First-principles data

We ran r²SCAN+U on CoIn2O8Te (Cmmm) (for T = 300 K) and found that its lattice thermal conductivity along the a axis is 11 W m⁻¹ K⁻¹, its lattice thermal conductivity along [010] is 8.0 W m⁻¹ K⁻¹ and its lattice thermal conductivity κl in the c direction is 9.9 W m⁻¹ K⁻¹.
We ran r2SCAN meta-GGA on BaCa2In6O12 (P-6) (remark: signs depend on the cell's orientation) and found that its clamped-ion electro-optic coefficient r22 is 0.16 pm/V and its clamped-ion electro-optic coefficient r11 is -0.04 pm/V.